formula  space group  case  functional  result
CaBiAsO6  P312  +0.5% biaxial strain in the (11-20) plane  HSE  calculated smallest direct gap 3.396 eV
Ba2Mg3Si  #166  -  HSE  density of states within about 0.2 eV of the Fermi level 0.566 states/eV per atom; shear modulus (Hill average) 20.51 GPa; Young's modulus (Hill average) 50.16 GPa; elastic constant C11 59.63 GPa; elastic constant C12 21.38 GPa; elastic constant C13 14.45 GPa